Simulation summary

Sr4SnO6 (R-3c), neutral Sr vacancy (6-fold site), 44-atom cell; r²SCAN+rVV10; total spin magnetic moment of the cell 2 Bohr magnetons; maximum site-projected spin moment 0.142 Bohr magnetons
LiBa2GaS4 (P21/m, No. 11), substitutional arsenic impurity at the sulfur site (site 1 of 3), 1/16 substitution; mTASK; total spin magnetic moment of the cell 1 Bohr magnetons; maximum site-projected spin moment 0.403 Bohr magnetons
RbFeO6I (P312), neutral Ar interstitial, 27-atom cell; LAK; total spin magnetic moment of the cell 6 Bohr magnetons; maximum site-projected spin moment 1.853 Bohr magnetons
Na2LiIrCl6 (R3, No. 146), neutral hydrogen interstitial, supercell of 40 atoms; DFT (LDA); total spin magnetic moment of the cell 1 Bohr magnetons; maximum site-projected spin moment 0.455 Bohr magnetons